monoclinic V2RuIrO8 in P2/m by LDA -> net spin moment 0.0 μB/atom